DFT results

| compound | space group | method | energy of formation [eV/atom] | observed |
|---|---|---|---|---|
| Sr4LaFe4CrO15 | Cm | r²SCAN+U | -2.44 | - |
| Nb3Mn8Al | Cm, #8 | DFT (r2SCAN) | -0.08 | - |
| lanthanum sulfate | C2/c, #15 | DFT (r2SCAN) | -2.34 | formation enthalpy = -942 kcal/mol (298 K, recommended value) |
| Y2Sn3 | P4/m, #83 | DFT (r2SCAN) | -0.67 | - |
| Fe3At8 | C2/m, #12 | r²SCAN+rVV10 | -0.09 | - |
| Ba4RhAg | C2/c, #15 | DFT (r2SCAN) | -0.19 | - |
| Sm2SeCl4 | C2/c, #15 | r²SCAN+rVV10 | -2.61 | - |
| Y2Pd3AuSi4 | P-4m2, #115 | DFT (r2SCAN) | -0.85 | - |